{"formula": "AlIn₂As₃ (010) surface", "sg": "Imm2, #44", "case": "12.6 Å thick", "xc": "r2SCAN", "VBM depth below vacuum [eV]": 5.20}
{"formula": "TaNbPd10Ag4", "sg": "Cmmm", "xc": "PBEsol", "longitudinal acoustic velocity (polycrystalline average) [km s⁻¹]": 4.784, "transverse sound velocity v_t of the polycrystalline aggregate [km s⁻¹]": 2.413, "Debye temperature Θ_D from the average sound velocity [K]": 324.6}